DFT results

- Si(100)-(2×1)-H with singly H-terminated dimer atoms, reaction Si-H* + HfCl4 → Si-Cl* + HfHCl3 (ligand's swap with surface hydrogen), lateral cell area of 1.18 nm²: transition-state theory on ωB97M-V//r2SCAN+rVV10 (remark: not checked against measurements; the products lie above the transition state) log10(k/s⁻¹) from the adsorbed state at 300 °C 1.4, log10(k/s⁻¹) from the adsorbed state at 400 °C 3.0